DFT results

An O atom (bonded to 1 W at 1.99 Å and 2 Hf at 2.09 to 2.14 Å; 2.2 Å from the defect's centre; 2.1 Å into the monoclinic HfO2(010) from the electrode's outer plane) at an O vacancy (1.8 Å into the monoclinic HfO2(010) from the electrode's outer plane) in a stack of metal-insulator-metal stack (monoclinic HfO2(010), W(110) electrodes, O excess of 5.6 atoms/nm²) was studied in LAK ΔSCF on r²SCAN geometries (remark: atoms' shifts narrowly missed their lab check; one small model of the interface), where its O 1s chemical shift relative to the same atom in the absence of the defect equals -0.58 eV.